Al2Pd3Zn [P4/mmm], on the lattice of Mg2Pd3Zn by DFT (PBEsol) -> electronic DOS in a window of about ±0.2 eV centered on the Fermi energy 0.433 states/eV per atom
LiCuH [P4/mmm] by optB88-vdW -> electronic DOS in a window of about ±0.2 eV centered on the Fermi energy 0.229 states/eV per atom, Fermi-surface average of v_F 8.196 10⁵ m/s, direction-averaged Drude plasma frequency 6.826 eV, Drude plasma frequency for light polarized in the basal plane 7.218 eV, Drude plasma frequency for light polarized along c 5.964 eV, ρ × λ (directional average) 9.244 10⁻¹⁶ Ω m²